Calculated properties

YAgPb(10$\bar{1}$1) surface [P$\bar{6}$2m, #189]; r²SCAN; E$_{surf}$: 1.01 J/m2
Sm$_3$TiSb$_5$(11$\bar{2}$0) surface [P6$_3$/mcm, #193]; PBEsol; E$_{surf}$: 0.77 J/m2
CaMn$_2$As$_2$ [P$\bar{3}$m1, #164]; r²SCAN; G: 40 GPa; Young's modulus E: 97 GPa
Zr$_{12}$Tl$_3$Sn(211) surface [Im$\bar{3}$m, #229]; r²SCAN; E$_{surf}$: 1.72 J/m2